compound  space group  system  method  remark  result
Al$_{2}$O$_{3}$(0001) (α phase, clean surface)  -  C atom (in C4H12NSi; bonded to 3 H and N; one of 2 alike) of reacted SiMe2(NMe2)2 (split into C4H12NSi (on Al and O) and C2H6N (on Al)), coverage 0.73 per nm²  r²SCAN on r²SCAN+rVV10 geometries  other products may be lower  Q$_{Bader}$ of C (ground state) 0.23 e; Bader charge of C with the core hole (hole charge included) -0.80 e; Bader electron gain ΔN of the adsorbate in response to core ionization (overestimates the transferred charge) 0.10; full span of initial-state C 1s XPS shifts within the set of like atoms (highest − lowest) 0.13 eV
perovskite PbTiO3  -  stress-free, space group P4mm, pseudocubic axes a ≤ b ≤ c, single domain at 0 K and fixed strain  r²SCAN+rVV10 with its own Born charges and ε∞  this method missed its lab check; functionals give different forms of the perovskite cell; the cell is polar, so this may be a frozen ferroelectric's response  static dielectric constant along a 88.8; static dielectric constant along b 88.8; total (ionic + electronic) dielectric constant in the c direction 23.0
reaction BCl$_{2}$(NCO)(g) + e⁻ → BCl(NCO)⁺(g) + Cl(g) + 2e⁻  -  -  ωB97M-V//ωB97X-D3(BJ)  not checked against measurements  thermodynamic threshold (T = 0 K) 11.95 eV
amorphous In-Zn oxide (In:Zn = 5:1)  -  O atom (bonded to 4 In; 3.03 Å from the defect) (the lower in coupling of 2 such) at an O vacancy holding one H (charge +1; as H on metal; the missing O was bonded to 3 In and 1 Zn; nearest metals In at 2.0 Å, Zn at 2.5 Å, In at 2.6 Å, In at 2.8 Å and In at 3.0 Å)  LAK on r²SCAN geometries  such values missed their lab check; a learned potential made the glass  ¹⁷O NMR quadrupolar coupling parameter C_Q 1.18 MHz
diamond cubic Si  #227  Au$_{\mathrm{i}}$ diffusion, path: the lowest for long-range travel, charge +1  PBEsol  the same calculation in r2SCAN missed its lab check  ΔV$_{m}$ (> 0 if the migration barrier rises under compression) -3.5 Å^3; ∂E$_{m}$/∂ε$_{biax}$ in the (001) plane, tensile strain positive 25 meV/%; min. dE_m/dε over orientations (uniaxial stress ∥ [110], tensile ε > 0) 6 meV/%; max. dE_m/dε over orientations (uniaxial stress ∥ [110], tensile ε > 0) 17 meV/%
W native oxide, modeled as a-WO$_{3}$ with 4.1 OH/nm²  -  reaction O-H* + MoO2Cl2 → O-MoO2Cl* + HCl at a full inhibitor layer of acetic acid (bound by AcOH + OH* → C2H3O2* + H2O; 3.4 per nm²), 1.46 nm² cell, gas at 10 Pa  transition-state theory on HSE06-D3(BJ)//r²SCAN+rVV10  not checked against measurements; an unconfirmed saddle; one patch of a glass that a learned potential made; with estimated vibrations  log10(net TOF / s⁻¹) at 250 °C, without competing reactions -7.3; log10(net TOF / s⁻¹) at 400 °C, without competing reactions -5.9; log10(net TOF / s⁻¹) at 550 °C, without competing reactions -4.9
N interstitial at the asymmetric 70° (10 $\bar{6}$ $\bar{4}$ 1)/(8 $\bar{6}$ $\bar{2}$ $\bar{9}$) grain boundary in hcp Ru  -  site ranked 16 of 130 from the most stable by a learned potential, 0.99 solute atoms per nm²  r2SCAN  -  nearest-neighbor N-Ru distance (shortest) 2.01 Å; Bader partial charge on the N solute -1.08 e; Voronoi cell volume of the N solute 9.4 Å^3
the gas-phase dissociation Et2S2⁻ → CH3CH2SSCH2CH2⁻ (as loosely held pieces) + H  -  parent molecule: diethyl disulfide  ωB97M-V//ωB97X-D3(BJ)  not checked against measurements  dissociation energy (T = 0 K) 2.25 eV
a-HfO$_{2}$ (6.7 OH/nm²)  -  reaction O-[C4H12NSi]* + HfCp(OMe)3 → O-Hf(C5H5)(OMe)2* + [C4H12NSi]OMe (HfCp(OMe)3 = (cyclopentadienyl)trimethoxohafnium) at a full inhibitor layer of bis(dimethylamino)dimethylsilane (bound by SiMe2(NMe2)2 + H* → SiC4H12N* + C2H7N; 1.7 per nm²), less one molecule per cell,, 1.19 nm² cell, gas at 10 Pa  transition-state theory on ωB97M-V//r²SCAN+rVV10  not checked against measurements; one patch of a glass that a learned potential made; with estimated vibrations  log10(net TOF / s⁻¹) at 150 °C, without competing reactions -9.7; log10(net TOF / s⁻¹) at 250 °C, without competing reactions -5.4; log10(net TOF / s⁻¹) at 350 °C, without competing reactions -4.9
gas-phase ion-pair formation e⁻ + Hdmap → CH3CH(CH2)OH⁺ (rearranged) + NMe2⁻ + e⁻  -  parent molecule: 1-dimethylamino-2-propanol  ωB97M-V//ωB97X-D3(BJ)  not checked against measurements  thermodynamic threshold (T = 0 K) 8.62 eV
Cu_3 on clean Ti-terminated TiN(111)  -  lowest form found, unreacted with the surface  PBEsol  the same calculation in r2SCAN+rVV10 missed its lab check; the slab's magnetism may be an artefact  formation energy per metal atom (reference: bulk metal) 0.03 eV; per-atom atomization energy of the supported cluster, to free atoms and the bare surface 4.05 eV
zinc blende Al0.67Sc0.33N with Mg on 2.08% of the cation sites and Ti on 2.08% of the cation sites  -  stress-free, one quasi-random Al30Sc16TiMgN48 cell  r2SCAN  not checked against measurements  relative energy with respect to the wurtzite phase 110.8 meV per formula unit
a-Ta$_{2}$O$_{5}$ (4.7 OH/nm²)  -  tetrakis(dimethylamido)molybdenum adsorbed, 1.27 nm² cell  ωB97M-V//r²SCAN+rVV10  not checked against measurements; one patch of a glass that a learned potential made; the slab has a lower form  molecular ΔE$_{ads}$ (negative for binding) -1.73 eV
Ag  #225  O interstitial, under 1 bar each of H2O and H2, if no compound forms  PBEsol on rescaled r²SCAN geometries  the same calculation in r2SCAN missed its lab check on heats of solution  log10 of the oxygen solubility (atoms per host atom) at 100 °C -38.6; log10 of the oxygen solubility (atoms per host atom) at 400 °C -22.2; log10 of the oxygen solubility (atoms per host atom) at 800 °C -14.4
m-ZrO$_{2}$  -  substitutional Sc impurity at the Zr site, charge -1  r2SCAN  such values missed their lab check, which had only other elements  initial-state Zr 3d BE shift vs. pristine bulk (one atom, 3.3 Å from defect center) -0.24 eV; initial-state chemical shift of the Zr 3d binding energy with respect to the defect-free host, averaged over 4 atoms located 3.4 Å from the center of the defect -0.22 eV; initial-state Zr 3d BE shift vs. pristine bulk (one atom, 3.5 Å from defect center) -0.18 eV; initial-state Zr 3d BE shift vs. pristine bulk (one atom, 3.6 Å from defect center) -0.22 eV; initial-state Zr 3d BE shift vs. pristine bulk (one atom, 3.9 Å from defect center) -0.25 eV
the aqueous cleavage of the Si-Si bond of Si(OH)-Si at a corner of a ten-atom cage cut from silicon and capped with H, as on a (111) face (a cluster model of silicon) by HF  -  3 further explicit waters, etchant at 1 mol/L, associative path  ωB97M-V/SMD//B3LYP-D4  this method missed its lab check; the change with temperature is unreliable; rough, as its top isn't a saddle  effective activation Gibbs energy at 80 °C (maximum rise above the lowest preceding minimum, reactants included) 96.8 kJ mol⁻¹; base-10 logarithm of the per-bond Eyring rate in s⁻¹ at 80 °C and an etchant concentration of 1 mol L⁻¹ -1.4
gas-phase reaction cyclo[CH(SiI3)CHCHCHCH] → cyclo[CH(SiI2)CHCHCHCH] + I  -  -  optB88-vdW//PBE0-D3(BJ)  not checked against measurements  ΔH$_{rxn}$ at 298 K 269.2 kJ mol⁻¹
α-cristobalite SiO2(101) with 4.9 single silanols per nm²  -  band of the Hf-N stretch of N bonded to two C and Hf (mixed with the rock of CH3 bonded to N; one mode per cell) at the reacting site before the step O-Hf(C5H5)(NMe2)2* → O-HfH(C5H5)(NMe2)* + MeN=CH2 (earlier: HfCp(NMe2)3 binds at O-H and loses NMe2 as HNMe2), 1.6 nm² cell  rev-vdW-DF2  not checked against measurements  out-of-plane IR intensity per cell 0.2 km/mol
gaseous Co(CO)(CNMe)  -  name: carbonyl(methyl isocyanide)cobalt  ωB97M-V//ωB97X-D3(BJ)  not checked against measurements; a ground state's spin is unsure; spin-contaminated  EA_adiab 0.49 eV
gaseous Se(OMe)⁺  -  triplet, cation of: methoxoselenium  ωB97M-V//ωB97X-D3(BJ)  the singlet is spin-contaminated, so the true gap is probably about twice this  singlet–triplet electronic energy gap (E$_{S}$ − E$_{T}$) 0.26 eV
Cu$_{2}$O(100) with 5.6 bridging OH/nm² (model of native copper oxide)  -  reaction [C4H9S]* + MoCl5 → Cl* + [C4H9S]MoCl4 at a full inhibitor layer of butanethiol (bound by BuSH + OH* → C4H9S* + H2O; 5.6 per nm²), 1.43 nm² cell, gas at 10 Pa  transition-state theory on HSE06-D3(BJ)//r²SCAN+rVV10  not checked against measurements; a higher saddle may lie on the way; a surface atom is drawn up, over an unknown barrier; from a constrained structure, not a true saddle; includes a rearrangement of the surface; its electronic state is in doubt; the adsorbed precursor is ionized, so this holds only at about one per cell; the top may be a constrained point on the way into the layer; with estimated vibrations  Arrhenius activation energy for reaction from the adsorbed state (400 °C) 2.33 eV; log10 of the surface reaction rate constant relative to the adsorbed state, k in s⁻¹, T = 400 °C -4.6
H on S's site in free-standing monolayer 1T-SnS2  -  -  HSE06  not checked against measurements  ΔH$_{f}$ of the neutral defect from H$_{2}$ gas and α-S 2.17 eV
bare (0001) β-Si$_{3}$N$_{4}$  -  surface N atom (bonded to 2 Si, and to Si of the adsorbate; 0.2 Å below the adsorbate-free surface's top heavy atom) beside intact adsorbed SiCl4, coverage 0.67 per nm²  r²SCAN on r²SCAN+rVV10 geometries  the surface is metastable, as it has a lower form; at best metastable, as a reacted form is lower  Q$_{Bader}$ of N (ground state) -2.26 e; Bader charge of N with the core hole (hole charge included) -1.71 e
a-InGaZnO$_{4}$ (6.9 OH/nm²)  -  Si atom (bonded to 3 H and N, and to O of the surface) of intact adsorbed SiH3(NMe2), coverage 0.86 per nm²  r²SCAN ΔSCF on r²SCAN+rVV10 geometries  its lab check passed, but had no case like this; one small patch, and a learned potential made the glass; the surface is metastable, as it has a lower form; partly dissociated, with a bond stretched by over 18%  Si 2p3/2 BE (vs. E$_{vac}$ of the adsorbate-free surface, one-point calibration to experiment) 105.82 eV
single gas-phase pair of neutral Br and Xe atoms  -  lowest electronic state found, relative to the separate atoms  scalar-relativistic Hartree-Fock  not checked against measurements  pair interaction energy at an interatomic distance of 2.2 Å 4.443 eV; pair interaction energy at an interatomic distance of 2.4 Å 2.404 eV; pair interaction energy at an interatomic distance of 2.6 Å 1.327 eV; pair interaction energy at an interatomic distance of 2.8 Å 0.744 eV; pair interaction energy at an interatomic distance of 3 Å 0.420 eV
gas-phase dissociative ionization e⁻ + 2-C4F6 → CF3CC⁺ (rearranged) + CF3 + 2 e⁻  -  parent molecule: hexafluoro-2-butyne  CCSD(T)//ωB97X-D3(BJ)  -  thermodynamic threshold (T = 0 K) 15.47 eV
single gas-phase pair of neutral Si and Hg atoms  -  lowest electronic state found, relative to the separate atoms  scalar-relativistic LDA  not checked against measurements  pair interaction energy at an interatomic distance of 0.6 Å 900.3 eV; pair interaction energy at an interatomic distance of 0.7 Å 538.1 eV; pair interaction energy at an interatomic distance of 0.8 Å 335.5 eV; pair interaction energy at an interatomic distance of 0.9 Å 209.8 eV; pair interaction energy at an interatomic distance of 1 Å 131.1 eV; pair interaction energy at an interatomic distance of 1.1 Å 82.64 eV
cubic BN  -  substitutional As impurity at the N site, neutral, 1e20 defects/cm³, 300 K, relaxation-time approximation  HSE06 (partly with r²SCAN force constants) + T-matrix and Boltzmann transport  the same calculation in r2SCAN missed its lab check  frequency at which the cumulative κ$_{L}$ reaches 50% of its total 9.0 THz; cutoff phonon mean free path for 50% accumulation of κ$_{lat}$ 130 nm
an N vacancy near the interface of Si3N4 on the polar faces of GaN  -  1.4 Å into the GaN from interface 1, the Ga face, (0001), of GaN against Si3N4, at a site bonded to 4 Ga  HISS  one site in one model; a metastable level in HSE06; the same calculation in HSE06 missed its lab check  thermodynamic charge-state transition energy (+3/+2) from the valence band top of GaN 0.94 eV; thermodynamic charge-state transition energy (+2/+1) from the valence band top of GaN 0.78 eV
clean Si(001)-2×1, calculated in a cell of four dimers  -  neutral Ge atom on Si's site, 1.18 nm² cell  r²SCAN+rVV10  its k-points omit Γ, so the gap may be too wide  highest occupied level of the slab (with Ge in the third atomic layer (between the dimer rows), relative to vacuum) -5.33 eV; lowest unoccupied level of the slab (with Ge in the third atomic layer (between the dimer rows), relative to vacuum) -4.87 eV; highest occupied level of the slab (with Ge in the third atomic layer (under a dimer row), relative to vacuum) -5.33 eV; lowest unoccupied level of the slab (with Ge in the third atomic layer (under a dimer row), relative to vacuum) -4.87 eV
aqueous Si(CH$_{3}$)(OH)$_{2}$-NHSiH$_{3}$ + HF reaction (Si–N cleavage, SiCN cluster model)  -  3 further explicit waters, etchant at 1 mol/L, associative path  ωB97M-V/SMD//B3LYP-D4  this method missed its lab check  Gibbs energy change ΔG for forming the prereaction complex from the separated reactants at 25 °C 31.1 kJ mol⁻¹; Gibbs free energy of the first transition state (Si-F bond formation) relative to the separated reactants at 25 °C 49.1 kJ mol⁻¹; relative Gibbs energy of the intermediate adduct (25 °C, separated reactants taken as zero) -3.3 kJ mol⁻¹; ΔG‡(TS2) with respect to the separated reactants for Si–N bond scission at 25 °C 3.0 kJ mol⁻¹; Gibbs energy ΔG of the post-reactive complex relative to the reactants at infinite separation (25 °C) -33.0 kJ mol⁻¹
S substituting for Cu at the (112)[1-10] symmetric tilt grain boundary in θ-CuAl2  -  one solute atom per 0.83 nm²  PBEsol  not checked against measurements; the solute relaxes over 1 Å off that site  segregation energy at the most stable site, relative to a substitutional site in bulk CuAl$_{2}$ (negative = favorable segregation) -1.15 eV